Computed values

| Compound | Space group | System | Functional | Computed Eg^dir [eV] |
|---|---|---|---|---|
| ZrSn2S5Se | Cm | - | HSE | 1.478 |
| Ga3PN2 | Cmc21 | - | DSH | 3.103 |
| Li2SnN2 | P-3m1 | - | DD-RSH-CAM | 3.712 |
| Sr2ZnTe2F2 | P-4m2 | (100) in-plane biaxial strain of +2.4% | GGA-PBEsol | 1.433 |
| BaSr5Si2O10 | Fmm2 | ε_biax = -3.6% in the (001) plane, all other strains zero | evGW@r2SCAN | 6.379 |
| Ba2CaSb2 | P-3m1 | on the lattice of Ba2SrSb2 | HSE | 0.861 |
| Pb4SnS5 | R-3m | - | HSE | 0.589 |
| SrPbSn2O6 | Imm2 | - | HSE | 3.754 |